{"formula": "Sc2BAs3O12", "sg": "P63/m", "case": "(0001) surface", "xc": "DFT (r2SCAN)", "surface energy [J/m2]": 0.93}
{"formula": "cesium titanium trichloride (CsTiCl3)", "sg": "C2/m", "xc": "r²SCAN+U", "density [g/cm³]": 3.27, "energy above competing phases [meV/atom]": -79}
{"formula": "GaCo2Sc4Ge", "sg": "P4/mmm", "xc": "DFT (r2SCAN)", "density [g/cm³]": 5.28, "energy above competing phases [meV/atom]": 60, "cohesive energy [eV/atom]": 4.59, "states at Fermi level [per eV per atom]": 0.34}
{"formula": "ordered W0.5Mo0.5O3", "sg": "P-1", "xc": "r²SCAN+U+rVV10", "bulk modulus [GPa]": 49}
{"formula": "Y11Al23Ge2N36", "sg": "P1", "xc": "r²SCANh", "calculated band gap [eV]": 1.55}
{"formula": "Zr3ScC2", "sg": "P2/m", "xc": "DFT (r2SCAN)", "bulk modulus [GPa]": 121}
{"formula": "Gd2Na2Cs4H3F9", "sg": "Pm-3m", "xc": "r²SCAN+U ΔSCF, scaled to measurement", "estimated energy of Ce³⁺'s lowest 4f-5d absorption [eV]": 2.19}
{"formula": "Fe2WAl", "sg": "Fm-3m", "xc": "DFT (r2SCAN)", "shear modulus [GPa]": 122, "Young's modulus [GPa]": 300}
{"formula": "ordered In0.2Al0.8P", "sg": "Cmc2_1", "case": "(510) surface", "xc": "DFT (r2SCAN)", "surface energy [J/m2]": 0.86}
{"formula": "perovskite RhCaO3", "sg": "Pnma", "xc": "DFT (r2SCAN)", "shear modulus [GPa]": 60, "Young's modulus [GPa]": 156}
{"formula": "NiPd6Bi4Te4", "sg": "P3m1", "xc": "DFT (r2SCAN)", "density [g/cm³]": 10.03, "energy above competing phases [meV/atom]": 41, "cohesive energy [eV/atom]": 3.45, "states at Fermi level [per eV per atom]": 0.55}
{"formula": "Ge3SiO8", "sg": "P3121", "xc": "DFT (r2SCAN)", "volume [Å³/atom]": 13.3}
{"formula": "Ta2CH", "sg": "P3m1", "xc": "DFT (r2SCAN)", "net moment [μB/atom]": 0.00}
{"formula": "FeCo3Pt2", "sg": "Cmmm", "case": "pH: 0", "xc": "DFT (r2SCAN)", "potential at which OH adsorbs in r2SCAN [V]": -0.55, "electrosorption valency of OH in r2SCAN": -1.3}
{"formula": "phosphorus trichloride (PCl3)", "sg": "Pnma", "xc": "r²SCAN+rVV10", "density [g/cm³]": 2.10, "energy above competing phases [meV/atom]": -96, "cohesive energy [eV/atom]": 2.73}
{"formula": "Al16Zn8Li16Se39", "sg": "P1", "case": "(100) surface", "xc": "r²SCAN+rVV10", "surface energy [J/m2]": 0.68}